First-principles data

Compound	Case	Theory	Remark	Integrated IR absorption intensity per cell, polarised along the surface normal [km/mol]
bare α-quartz SiO2(0001), closed by siloxane bridges	band of the antisymmetric C-H stretch of CH3 bonded to Si (6 modes per cell) at the reacting site after the step SiMe3(NMe2) → SiMe3* + NMe2*, 1.4 nm² cell	r2SCAN+rVV10	not checked against measurements; the product may have lower forms	19